Simulation summary

Rb$_3$GaO$_3$ [C2/m]
functional: DFT-r2SCAN
occupation n_4p per Rb atom: 5.9
DOS-weighted average of E − E$_{VBM}$ over occupied Rb 4p states: -10.13 eV
occupation n_4s per Ga atom: 0.6
DOS-weighted average of E − E$_{VBM}$ over occupied Ga 4s states: -5.37 eV
occupation n_4p per Ga atom: 0.8
DOS-weighted average of E − E$_{VBM}$ over occupied Ga 4p states: -2.16 eV

CuIn$_5$Se$_4$S$_4$ [P$\bar{4}$2m]
functional: r2SCAN+rVV10
conduction-band density-of-states effective mass: 0.15 m₀
N$_C$ (300 K): 1.4e+18 per cm³
CB1–CB2 separation: 1.19 eV
hole effective mass: 3.6 m₀
m*$_{DOS}$,h: 5.9 m₀
N$_V$ (300 K): 3.6e+20 per cm³

Mg2ZrPd2 [Cmmm]
functional: DFT-r2SCAN
reflectance at a wavelength of 450 nm: 51 %
reflectance at a wavelength of 550 nm: 55 %
reflectance at a wavelength of 633 nm: 59 %
reflectance at a wavelength of 650 nm: 63 %

PbAcO$_2$I [P2$_1$/m]
functional: r2SCAN+rVV10
magnitude of C$_Q$(I): 91.8 MHz
highest I NQR frequency: 24.3 MHz

Ti$_3$CuGa$_2$ [Cmmm]
functional: DFT-r2SCAN
B$_0$: 126 GPa

Rb$_3$MnBr$_7$ [P4/mbm]
functional: r2SCAN+U+rVV10
distance between the nearest manganese and bromine atoms: 2.47 Å
distance between the nearest rubidium and bromine atoms: 3.46 Å

Mn3NiAl4 [P4/mmm]
functional: DFT-r2SCAN
C$_{abs}$/V of a small sphere in water (400–700 nm): 17 μm²/μm³
C$_{abs}$/V of a small sphere in water (700–1350 nm): 5.4 μm²/μm³

Ca$_3$Pd$_4$Ga$_2$ [C2/m]
functional: DFT-r2SCAN
bare Drude plasma energy: 4.69 eV
lowest of the three principal unscreened plasma energies: 2.82 eV
lowest plasmon energy ħω_pl: 10.90 eV
plasmonic quality factor −ε$_1$/ε$_2$ at 633 nm: 0.89
opaque-surface solar absorptance α$_{sol}$: 35 %
visible light transmittance of a 10 nm film: 46 %